First-principles data

β-phase Si3N4(0001) with surface group densities of 6.0 nm⁻² (NH2) and 6.0 nm⁻² (NH), reaction N-SiCl3* + NH3 → N-SiCl2(NH2)* + HCl (co-reactant's ligand exchange; following N-H* + SiCl4 → N-SiCl3* + HCl; the grafted Si is bonded to one NH of the surface), 1.50 nm² supercell
functional: r2SCAN+rVV10
r(Si-N), bond formed, in the product geometry: 1.69 Å